Simulation summary

wurtzite Al0.75Sc0.25N with Zn on 8.33% of the cation sites and Hf on 8.33% of the cation sites, stress-free, one quasi-random Al28Sc12Hf4Zn4N48 cell; DFT-LDA (remark: the same calculation in r2SCAN+rVV10 missed its lab check); optical permittivity perpendicular to c: 5.63; optical permittivity along c: 5.99
step in which adsorbed CHCCHCHCCH and adsorbed O react to give adsorbed CHCCHCHCC and adsorbed OH on Mo(111); harmonic transition-state theory on RPBE//rev-vdW-DF2; log10 of the forward rate constant in s⁻¹ (200 °C, per site at unit coverages): 1.9; log10 of the forward rate constant in s⁻¹ (300 °C, per site at unit coverages): 3.8; log10 of the forward rate constant in s⁻¹ (400 °C, per site at unit coverages): 5.2; log10 of the backward rate constant in s⁻¹ (300 °C, per site at unit coverages): 4.4
Pca2_1 HfO₂:Si (6.25% of cation sites) with the dopants placed in successive adjacent cation planes perpendicular to the polar phase's c axis, relaxed lattice, Hf₃₀Si₂O₆₄ simulation cell; HSE06 hybrid DFT (remark: not checked against measurements); calculated band gap (counting any defect levels): 6.09 eV
zinc-blende gallium(III) arsenide, Cl on the As site, charge +1, spin 1/2, about C3v symmetry, nucleus: Cl with 3 Ga at 2.58 to 2.60 Å, part of the defect, 3.04 Å from the atom with the most spin; r²SCAN on HSE06 geometries (remark: this charge is never the stable one; the isotropic part lacks core polarization; in a test radical the isotropic part was over 25% off the all-electron value); isotropic ³⁵Cl hyperfine coupling a: 131 MHz; axial ³⁵Cl hyperfine coupling b (A∥ = a + 2b): 7.01 MHz
bare ruthenium(0001), reaction RuCp2 → C10H9Ru* + H* (by C-H scission; RuCp2 = bis(cyclopentadienyl)ruthenium) at a full inhibitor layer of trimethoxy(propyl)silane (bound by Si(nPr)(OMe)3 → SiC6H15O3* + ½ H2; 1.9 per nm²), 1.57 nm² supercell; r²SCAN+rVV10 (remark: the inhibitors move aside, over an unknown barrier); Bader charge of the reacting Ru atom at the transition state: 0.08 e; Bader charge of the reacting C atom at the transition state: -0.25 e; Bader charge of the reacting H atom at the transition state: -0.02 e
a 4-atom Ta cluster on monolayer WS2, lowest form found, unreacted with the surface; rev-vdW-DF2 (remark: the same calculation in r2SCAN+rVV10 missed its lab check; a much lower form may have been missed; rests on an intact structure that is metastable against reacting with the surface); energy to split into adsorbed clusters of 2 and 2 atoms: 6.08 eV
gas-phase abstraction Ru(C6H6)(chd) + OH → Ru(cyclo[CH2CHCHCHCHCH])(C6H6) + H2O, chd: 1,3-cyclohexadiene; r²SCAN-D4//ωB97X-D3(BJ) (remark: the same calculation in ωB97M-V missed its lab check on transition metals' reaction enthalpies); reaction enthalpy at 298 K: -134.4 kJ/mol
boron carbide (space group Cm), Cr interstitial; r2SCAN meta-GGA; distance from the Cr atom to its nearest neighbour, C (charge +3): 2.03 Å; distance from the Cr atom to its nearest neighbour, C (charge +2): 2.03 Å; distance from the Cr atom to its nearest neighbour, B (charge 0): 1.86 Å; distance from the Cr atom to its nearest neighbour, B (charge -2): 1.91 Å
Mo(C₆H₆)₂ on dimer-reconstructed diamond(100) (2×1) with a single H on each dimer atom, molecular adsorption, coverage 0.99 nm⁻²; r²SCAN+rVV10; deformation energy of the surface: 0.00 eV; deformation energy of the adsorbate: 0.00 eV; interaction energy of the deformed adsorbate and surface: -0.48 eV; nonlocal dispersion term of the adsorption energy: -0.45 eV
ordered Hf₀.₅Zr₀.₅O₂ (space group Pc), H interstitial paired with C on the O site, polar orthorhombic phase, Hf and Zr in alternate (001) planes, charge -1, on the O site with 2 Hf at 2.12 to 2.24 Å and 2 Zr at 2.15 to 2.26 Å, atom: O with 2 Hf at 2.08 to 2.21 Å, 2 Zr at 2.19 to 2.33 Å and 1 C at 2.62 Å, 2.3 Å from the defect; r²SCAN ΔSCF (remark: such values missed their lab check); core-level O 1s binding-energy shift (relative to the same site in the perfect crystal): -0.42 eV; core-level O 1s binding-energy shift (relative to the mean over O's sites in the perfect crystal): -0.19 eV; initial-state part of the O 1s shift (relative to the same site in the perfect crystal): -0.35 eV; final-state (screening) part of the O 1s shift (relative to the same site in the perfect crystal): -0.07 eV
fcc Rh symmetric tilt Σ5 (310)/[001] GB with Cu solute, segregation site: most open Rh, boundary area per solute atom = 0.91 nm²; r2SCAN meta-GGA (remark: this method missed its lab check); segregation energy from a substitutional site in bulk Rh (negative if bound): -0.10 eV
SiH3(NMe2) adsorbed on bare TiN(111), ending in Ti, molecular adsorption, coverage 1.08 nm⁻²; vdW-DF2 (remark: the same calculation in r2SCAN+rVV10 missed its lab check; at best metastable, as a reacted form is lower in r2SCAN+rVV10); adsorption energy (negative if bound): -2.36 eV
amorphous SiO₂ with an OH coverage of 4.1 nm⁻², etch step (*O)2SiF2 + HCl(g) → (*O)SiClF2 + *OH (HCl breaking the Si-O back bond; once the site has reacted with 1 HF), reactant-state bonds at one Si centre: r(Si–F) = 1.57/1.58 Å, r(Si–O) = 1.59/1.61 Å, cell area = 1.45 nm²; RPBE//r²SCAN+rVV10 (remark: not checked against measurements; one patch of a glass that a learned potential made; one site of one small amorphous model; the surface is metastable, as it has a lower form); adsorption energy before reaction (negative if bound): -0.03 eV; reaction energy (from the separated reactants to the product): 0.08 eV; reaction energy (from the separated reactants to the product, at the best site found): 0.01 eV
silicon-I, Cl interstitial paired with Sb at a substitutional site, charge 0, C1 symmetry, atom: the defect's Cl, with 1 Si and 1 Sb as neighbours; r2SCAN meta-GGA (remark: may depend on the cell's size and k-points); on-site force constant (stiffest axis, with all other atoms held): 19.7 eV/Å²; on-site force constant (middle axis, with all other atoms held): 2.98 eV/Å²; on-site force constant (softest axis, with all other atoms held): 0.51 eV/Å²
amorphous In-Ga-Zn oxide (In:Ga:Zn = 4:2:3), O atom (bonded to 1 In, 1 Ga and 2 Zn; 3.88 Å from the defect) at an O vacancy holding two H (charge 0; as two H on metals; the missing O was bonded to 3 In; nearest metals In at 2.0 Å, In at 2.2 Å, In at 2.3 Å, Ga at 3.0 Å and Zn at 3.1 Å); r2SCAN meta-GGA (remark: such values missed their lab check; a learned potential made the glass); quadrupole coupling C_Q of ¹⁷O: 3.86 MHz; field-gradient asymmetry η: 0.60
adsorbed CH₃CH on silicon-terminated MoSi₂(101̄1) (hexagonal polymorph); rev-vdW-DF2 (remark: this method missed its lab check); formation energy (against CH4(g) and H2(g)): 0.97 eV
Be atom occupying an Ti site in amorphous Ti₄₂C₁₇N₄₁, mean value over the sites sampled; PBEsol on r²SCAN geometries (remark: not checked against measurements; a learned potential made the glass); substitution energy (against bulk Be and bulk Ti): 2.26 eV
organosilicate glass (SiCOH) with two methyl groups to three Si (modelled as Si27C18O45H54), reaction Si-CH3 + HF → Si-F + CH4 of one molecule with one Si-CH3 bond, at one 1.83 Å bond picked as typical, with the attacked Si bonded to 3 O and 1 C, and the leaving C to 3 H and 1 Si at angles of 108°, 111° and 113° to the bond, at the transition state; r²SCAN+rVV10 (remark: the glass is a bond-switching model); imaginary wavenumber with the rest of the glass held still: 721 cm-1; distance from the attacked Si to the leaving C: 2.07 Å; distance from the attacked Si to the molecule's F: 1.93 Å; distance from the molecule's F to the transferred H: 1.23 Å; distance from the leaving C to the transferred H: 1.30 Å
hydroxylated (1̄11) surface of monoclinic HfO₂, bearing 2.3 terminal and 2.3 bridging OH groups per square nanometre, reaction Mo(CO)6 → Mo(CO)5* + CO (neutral ligand's displacement), 1.31 nm² surface cell; ωB97M-V//r²SCAN+rVV10 (remark: not checked against measurements); reaction energy (from the separated reactants to the separated products): -0.25 eV; reaction energy (from the separated reactants to the adsorbed products, before desorption): -0.57 eV; desorption energy of the gaseous product: 0.33 eV
Yb-doped wurtzite AlN with Yb on 33.3% of cation sites, fully relaxed, single Al₃₂Yb₁₆N₄₈ SQS; r²SCAN+rVV10; volume per cation site: 24.48 Å³; c/a ratio: 1.541; mean internal parameter u: 0.3930
P + Ge system (two neutral atoms in free space), for the lowest state found, signed by the polarity of the germanium end; scalar-relativistic r²SCAN; dipole moment (0.5 Å apart): -1.39 D; dipole moment (0.6 Å apart): -2.80 D; dipole moment (0.7 Å apart): 0.54 D; dipole moment (0.8 Å apart): 0.28 D; dipole moment (0.9 Å apart): 0.09 D; dipole moment (1 Å apart): 0.00 D
Ag1 Al1 Li2 (space group F4̄3m); HSE06 hybrid DFT (remark: not checked against measurements); Fermi surface area summed over both spins: 34.5 Å⁻²; mean Fermi velocity: 12.1 ×10⁵ m/s; density of states at the Fermi level: 0.281 states/(eV atom)
TiC (space group Fm-3m), slip by 1/2[1-10] on (110), under 2% compressive biaxial strain in the plane; LDA on r²SCAN geometries (remark: not checked against measurements); unstable stacking fault energy (relaxed only along the normal): 2945 mJ/m²
Ca + La system (two neutral atoms in free space), most stable electronic state found within the spin-unrestricted approach; scalar-relativistic r²SCAN; net number of unpaired spins (0.8 Å apart): 1; net number of unpaired spins (0.9 Å apart): 1; net number of unpaired spins (1 Å apart): 3; net number of unpaired spins (1.1 Å apart): 3; net number of unpaired spins (1.2 Å apart): 5; net number of unpaired spins (1.3 Å apart): 5